Simulation summary

r2SCAN+rVV10 gives RbCuFeS2 (I-4m2) a mean atomic volume of 20.4 Å³/atom.